First-principles data

| Formula | Space group | Theory | Volume [Å³/atom] |
|---|---|---|---|
| intermetallic Li6Ni7 | R-3m | DFT (r2SCAN) | 12.3 |